DFT results

formula  space group  system  theory  remark  result
magnesium zinc selenide MgZnSe<sub>2</sub>  P-4m2  point defect Cr<sub>Mg</sub>, alloy with ordered site occupancies  DD-RSH-CAM  this method missed its lab check on levels  full width at half maximum of the emission band at 300 K for electron capture at charge +1 0.39 eV
gallium aluminum phosphide GaAl<sub>3</sub>P<sub>4</sub>  P-43m  point defect Sb<sub>Al</sub>, alloy with ordered site occupancies  DD-RSH-CAM  -  emission linewidth at 300 K for hole capture by the +1 charge state 0.31 eV
InAl3P4  P-43m  Na on Al's site, an ordered alloy  hybrid DFT (HSE06)  -  full width at half maximum of the emission band at 300 K for electron capture at charge -1 0.32 eV
cubic gallium monophosphide  -  point defect Ca<sub>Ga</sub>  DD-RSH-CAM  a charge may not be stable; this method missed its lab check on levels  full width at half maximum of the emission band at 300 K for electron capture at charge 0 0.31 eV
hafnium zirconate  P2<sub>1</sub>  point defect Mn<sub>Hf</sub>, alloy with ordered site occupancies  hybrid DFT (HSE06)  this method missed its lab check on levels  full width at half maximum of the emission band at 300 K for electron capture at charge -1 0.82 eV
gallium aluminum phosphide Ga<sub>3</sub>AlP<sub>4</sub>  P-43m  vanadium substituting for Al, alloy with ordered site occupancies  hybrid DFT (HSE06)  this method missed its lab check on levels  emission linewidth at 300 K for hole capture by the -1 charge state 0.24 eV
magnesium zinc selenide MgZn<sub>3</sub>Se<sub>4</sub>  P-43m  point defect Sb<sub>Mg</sub>, alloy with ordered site occupancies  hybrid DFT (HSE06)  -  full width at half maximum of the emission band at 300 K for electron capture at charge +2 0.33 eV
zinc-blende AlP  F-43m  Pt on Al's site  DD-RSH-CAM  -  emission linewidth at 300 K for hole capture by the -1 charge state 0.28 eV
gallium aluminum antimonide GaAlSb<sub>2</sub>  P-4m2  point defect Mo<sub>Ga</sub>, alloy with ordered site occupancies  DD-RSH-CAM  -  full width at half maximum of the emission band at 300 K for electron capture at charge +1 0.22 eV
scandium aluminum nitride ScAl<sub>7</sub>N<sub>8</sub>  Cm  point defect Nb<sub>Al</sub>, atomically ordered alloy, substitution at the 2a Wyckoff site, 4 neighbouring N atoms, average site–N distance 1.91 Å  hybrid DFT (HSE06)  -  emission linewidth at 300 K for hole capture by the +1 charge state 0.64 eV